Calculated properties

formula  symmetry  theory  result
BiSbSe3  R3m, No. 160  r2SCAN+rVV10  magnetization M 0.0 μB per atom
Mg2CuLiTe2I2  P-42_1m, No. 113  HSE06  formation enthalpy -0.9 eV atom⁻¹